[PBEsol] K2NiF4-type calcium orthogermanate, under uniaxial strain of +1.5% in the [110] direction: strain-induced change in total energy = 1.663 meV atom⁻¹, uniaxial stress σ (positive in tension) = 3.035 GPa
[r²SCAN] orthorhombic ordered InAs₀.₃₇₅Sb₀.₆₂₅ in C222, under uniaxial strain of -2.4% in the [100] direction (remark: doubtful): strain-induced change in total energy = 3.597 meV atom⁻¹